DFT results

aqueous Si–Si hydrolysis of the silicon model cluster Si(OH)3–SiH3, 1 further explicit water, in pure water, associative path by r2SCAN-D4/SMD//B3LYP-D4 (remark: this method missed its lab check; the change with temperature is unreliable) -> log10 of the reaction rate per bond in 1/s from the Eyring equation for pure water at 80 °C -4.1, log10 of the reaction rate per bond in 1/s from the Eyring equation for pure water at 160 °C -2.2
the aqueous cleavage of the Si-N bond of Si(OH)3-NH2 (a cluster model of silicon nitride) by acid hydrolysis with H3O⁺, 3 further explicit waters, etchant at 1 mol/L, associative path by DLPNO-CCSD(T)/CBS//B3LYP-D4 plus ωB97M-V/SMD solvation (remark: this method missed its lab check; the change with temperature is unreliable; ωB97M-V's Si-N barriers are far below those from measured etch rates) -> log10 of the per-bond transition state theory rate in s⁻¹ at 80 °C in 1 M etchant 7.9, log10 of the per-bond transition state theory rate in s⁻¹ at 160 °C in 1 M etchant 7.2